First-principles data

Compound & Case & Functional & Remark & Result \\
\hline
surface reaction CHCC_ads → CHC_ads + C$_{ads}$ over Ru(10-11) & - & r2SCAN+rVV10//rev-vdW-DF2 & the same calculation in rev-vdW-DF2 missed its lab check & activation barrier relative to the adsorbed reactant 0.87 eV \\
formation of cyclo[CCHCHCHCHCH]* and H* from C$_6$H$_6$* on the (321) surface of Mo & - & rev-vdW-DF2 & this method missed its lab check & activation barrier relative to the adsorbed reactant 0.84 eV; transition-state energy referenced to the vapor-phase reactant -1.63 eV \\
IrF dissociation step (IrF(a) → Ir(a) + F(a)) on Ir(211) with an existing hydrogen adlayer of 5.5 atoms/nm² & slab cell with a surface area of 1.09 nm² & RPBE//rev-vdW-DF2 & - & activation barrier relative to the adsorbed reactant 1.13 eV; E$_a$,rev (from separately adsorbed products) 0.06 eV; transition-state energy relative to that on the clean surface, both referenced to the gas phase 0.90 eV \\
reaction SiH3SiH2* → SiH3* + SiH2* on Mo/Si-terminated tetragonal MoSi2(110) & - & RPBE//rev-vdW-DF2 & an adsorbate has partly split & activation barrier relative to the adsorbed reactant 0.56 eV \\
loss of a C atom from CH$_2$C* to the Ni/Si-terminated NiSi(111) surface, leaving CH$_2$* + C* & - & rev-vdW-DF2 & this method missed its lab check; the saddle has no imaginary mode on a rigid slab & activation barrier relative to the adsorbed reactant 2.24 eV \\
CHCHC(O)CHCC* → CCHC(O)CHCC* + H* on Rh(211) & - & optB88-vdW//rev-vdW-DF2 & the same calculation in rev-vdW-DF2 missed its lab check & activation barrier relative to the adsorbed reactant 0.66 eV \\
the reaction Ti(CH3)Cl* → TiCl* + CH3* on Si-terminated C54-TiSi2(111) & - & r2SCAN+rVV10//rev-vdW-DF2 & the same calculation in rev-vdW-DF2 missed its lab check & activation barrier relative to the adsorbed reactant 0.10 eV \\
the reaction Al(N(CH3)2)Cl2* → Al(N(CH3)2)Cl* + Cl* on Al-terminated θ-CuAl2(001) & - & optB88-vdW//rev-vdW-DF2 & the same calculation in rev-vdW-DF2 missed its lab check & activation barrier relative to the adsorbed reactant 0.29 eV; transition-state energy referenced to the vapor-phase reactant -2.08 eV \\